At the LDA level, CdBiO2Cl in P21/m shows a calculated lowest direct bandgap of 2.955 eV.